Simulation summary

r²SCAN+rVV10 predicts that BaCa₂Sb₂ in No. 164 has an enthalpy of formation of -1.28 eV per atom.
r²SCAN gives Ti₃Mn₂Rh in No. 123 a highest magnetic moment on any atom of 1.09 μB, a μ0M of 0.09 T and an absolute DOS spin polarization at EF of 64 %.
HSE06 gives Ca₃Bi₂Te₆ in No. 166 a computed smallest valence-to-conduction band separation at the same k-point of 1.59 eV, a density ρ of 5.72 g cm⁻³ and an energy above the convex hull of competing phases of 16 meV per atom.
HSE06 predicts that Rb₂Ca₂Be₃F₁₂ in No. 198 has a computed smallest valence-to-conduction band separation at the same k-point of 9.17 eV.
r²SCAN predicts that V₂MoRe in No. 225 has a spin polarization P of the electric current (P < 0 for minority spin) of 0.00 %, a ħω_p (minimum over directions) of 7.04 eV, a largest plasma energy ħω_p along any direction of 7.04 eV, a ρ × λ of 8.0 10⁻¹⁶ Ω m², a ρλ along the best axis of 8.0 10⁻¹⁶ Ω m² and a (ρλ)_max (worst axis) of 8.0 10⁻¹⁶ Ω m².
r²SCAN predicts that V₆AlGe in No. 123 has an enthalpy of formation of -0.27 eV per atom.
r²SCAN+rVV10 predicts that indium(II) sulfide (InS) in No. 194 has a shear modulus of 17 GPa and a Young's modulus (Y) of 44 GPa.
r²SCAN predicts that LuScN2 in R-3m has a total magnetic moment per atom of 0.00 μB per atom.